Computed values

crystal & space group & case & lab value & functional & remark & result \\
\hline
Cs2RbAg3As2 & R-3m & - & - & HSE & - & cell volume per atom 34 Å³/atom \\
PdRu$_3$Sc$_4$ & No. 123 & V$_\text{Ru}^{0}$ defect (site 3 of 3), supercell size: 32 atoms, reference: pure elements & - & r²SCAN-L & doubtful: it includes the strain energy of another functional's geometry & formation enthalpy 1.5 eV \\
Y2LuSc3Pd6 & Immm & - & - & GGA-PBEsol & - & average distance from Lu to its 8 nearest neighbors 2.873 angstrom \\
MgHg2Zn2Se5 & I-4m2 & (100) surface, 8.3 Å film & - & MACE-MPA-0 (machine-learned potential) & - & γ$_{surf}$ 0.2 J/m2 \\
FeRb$_3$O$_3$ & No. 12 & Co$_\text{Fe}$ defect, 1/6 substitution & - & DD-r²SCANH & - & theoretical largest gap near E$_F$ 4.689 eV; theoretical HOMO-LUMO gap 4.689 eV; total spin magnetic moment of the cell 1 Bohr magnetons; highest spin magnetic moment among all atomic sites 3.982 Bohr magnetons \\
Rb$_2$Cs$_3$I$_5$(1 0 0) surface & No. 12 & 22.9 Å thick film & - & r²SCAN & - & electron affinity χ 1.5 eV \\
hexagonal NiBaO3 & P6_3mc, No. 186 & Be atom occupying an O lattice site (BeO), Be doping level: 4.17% & - & EV93 & doubtful: the moment doesn't fit the electron count, so bands are partly filled on this k-mesh & total spin magnetic moment of the cell 3.239 Bohr magnetons; highest spin magnetic moment among all atomic sites 0.688 Bohr magnetons \\
SrMgSe2 & R-3m & - & - & r²SCAN & - & CBM effective mass 0.41 m0 \\
HgCa$_2$O$_3$ & No. 71 & - & - & GGA-PBEsol & - & bulk modulus B 118 GPa \\
AlGa$_3$InSb$_5$ & No. 8 & In$_\text{i}^{0}$ defect, 30-atom simulation cell & - & GGA-PBEsol & - & largest displacement of a host atom 2.592 angstrom \\
SrCaSiO4 & P21/m & neutral Si vacancy, 28-atom cell, from the pure elements & - & HSE & doubtful: it includes the strain energy of another functional's geometry & formation enthalpy 11.8 eV \\
TiAl3 & I4/mmm & In substituting for Al (site 3 of 5), 8.33% In & - & HISS & - & electronic density of states near the Fermi level (within about 0.4 eV) 0.273 states/eV per atom \\
NiPd$_2$Pt$_3$Co$_4$ & No. 123 & - & - & MACE-MPA-0 (machine-learned potential) & - & lowest zone-centre optic mode frequency (negative when imaginary) 48.73 cm-1 \\
RhCaSiN(1 0 0) surface & No. 129 & 3.9 Å thick film & - & HSE & - & theoretical E$_{gap}$ 0.3 eV \\
Zr$_5$S$_8$ & No. 166 & Te$_\text{S}$ defect (4-fold site), 1/32 substitution & - & r²SCAN & doubtful: the cells may differ in a second way, such as a distortion that only some of them made, so their differences needn't come from the stated change & ΔE$_{sub}$ 1.7 eV \\
M-TaYO$_4$ & - & vanadium replacing tantalum, 1/4 substitution & - & HSE & - & lattice constant a 7.006 angstrom; cell length b 10.99 angstrom; length of lattice vector c 5.027 angstrom; average distance from the dopant site to its 4 nearest neighbors 1.736 angstrom; change in average atomic volume -0.642 % \\
GaAl$_3$Mg$_2$Te$_8$ & No. 5 & - & - & GGA-PBEsol & - & directionally averaged hole effective mass (harmonic mean) 0.344 m0; ΔE$_{mix}$ vs. I-4 MgGa$_2$Te$_4$ and I-4 MgAl$_2$Te$_4$ 1.363 meV atom⁻¹ \\
SnBa$_4$P(1 0 1) surface & No. 123 & 9.1 Å thick film & - & r²SCAN+SOC & - & theoretical E$_{gap}$ 0.0 eV \\
scheelite-type LuVO4 & I41/a & Er substituting for V, 1 in 8 & - & r²SCAN & - & total spin magnetic moment of the cell 5 Bohr magnetons; highest spin magnetic moment among all atomic sites 3.212 Bohr magnetons \\
Pd$_2$Mo(0001) surface & No. 166 & 6.7 Å thick film & - & GGA-PBEsol & - & electronic density of states near the Fermi level (within about 0.2 eV) 1.082 states/eV per atom \\
Ti$_2$La$_2$O$_7$ & No. 12 & - & - & vdW-DF2 & doubtful & CBM effective mass 3.17 m0 \\
ZnAg$_5$Mg$_4$(1 1 0) surface & No. 123 & 9.2 Å thick film & - & HSE & - & electron work function 4.1 eV \\
BaCuBiSe3 & P21/m & (010) surface, 10.4 Å film & - & N12 & - & electron affinity χ 3.0 eV \\
Al$_3$NiNb$_2$(10-10) surface & No. 194 & 8.9 Å thick film & - & r²SCAN & - & electronic density of states near the Fermi level (within about 0.2 eV) 0.587 states/eV per atom \\
β-LuBO$_3$ & - & - & a = 4.915, c = 16.212 Å (calcite); LuBO3 (phase not stated): density = 6.9 g/cm³ & r²SCAN & - & lattice constant a 4.915 angstrom; length of lattice vector c 16.16 angstrom; calculated density 6.892 g/cc; nearest-neighbor distance averaged over all atoms 1.549 angstrom; average distance from Lu to its 6 nearest neighbors 2.234 angstrom \\
CuGePSe & No. 160 & - & - & r²SCAN+SOC & doubtful: it includes the strain energy of another functional's geometry & enthalpy of formation -0.2 eV per atom \\
Fe$_2$O$_3$ & No. 167 & Te$_\text{Fe}$ defect, 1/16 substitution & - & r²SCAN+rVV10 & - & electronic density of states near the Fermi level (within about 0.4 eV) 0.341 states/eV per atom; spin polarization near E$_F$ -96.68 %; total spin magnetic moment of the cell 72 Bohr magnetons; highest spin magnetic moment among all atomic sites 4.029 Bohr magnetons \\
CoCaS$_2$ & No. 59 & - & - & GGA-PBEsol & - & cell volume per atom 17 Å³/atom \\
InB$_5$P$_3$As$_3$ & No. 8 & V$_\text{B}^{0}$ defect (site 2 of 5), 36-atom simulation cell & - & DFT-LDA & - & electronic density of states near the Fermi level (within about 0.4 eV) 0.102 states/eV per atom \\
Ag$_4$Sr$_2$Te$_3$S & No. 38 & - & - & GGA-PBEsol & doubtful: it relaxed to a cell whose proportions differ from the given one's by over 8% & CBM effective mass 0.11 m0 \\
Ni$_2$PtFe$_4$Mn(0 1 0) surface & No. 8 & 5.4 Å thick film & - & DFT-LDA & doubtful: it includes the strain energy of another functional's geometry & γ$_{surf}$ 2.9 J/m2 \\
SnPt$_2$Y & - & (10-10) surface slab, around 12 Å in thickness & - & r²SCAN & - & electron work function 3.8 eV \\